First-principles data

HSE06 hybrid DFT gives a germanium dopant on a lanthanum site adjacent to a lanthanum monovacancy in hexagonal La2O3 (remark: the host may rearrange around Ge_La–v_La(0); Ge_La–v_La can rearrange into a lower defect; the host may rearrange around v_La(-1)) an E_bind (energy cost of separating the pair) for Ge_La (q = +1) + V_La (q = -1) → (Ge_La-V_La) (q = 0) of 0.40 eV.
HSE06 hybrid DFT predicts that a magnesium dopant on a hafnium site adjacent to a magnesium dopant on a hafnium site in HfO2 (Pca2_1) (remark: Mg_Hf–Mg_Hf(-4) may not be converged) has an E_bind (energy cost of separating the pair) for E_F at midgap of -0.67 eV and an E_bind (energy cost of separating the pair) for E_F at the CBM of -0.67 eV.
r2SCAN meta-GGA predicts that a magnesium dopant on a gallium site adjacent to the gallium self-interstitial in β-Ga2O3 (C2/m) has an E_bind (energy cost of separating the pair) for Mg_Ga (q = -1) + Ga_i (q = +3) → (Mg_Ga-Ga_i) (q = +2) of 1.64 eV and an E_bind (energy cost of separating the pair) for Mg_Ga (q = -1) + Ga_i (q = +1) → (Mg_Ga-Ga_i) (q = 0) of 0.43 eV.
HSE06 hybrid DFT gives a magnesium dopant on a gallium site adjacent to a zinc dopant on a gallium site in GaP an E_bind (energy cost of separating the pair) for Mg_Ga (q = -1) + Zn_Ga (q = -1) + h⁺ → (Mg_Ga-Zn_Ga) (q = -1) of 0.04 eV and an E_bind (energy cost of separating the pair) for Mg_Ga (q = -1) + Zn_Ga (q = -1) → (Mg_Ga-Zn_Ga) (q = -2) of -0.35 eV.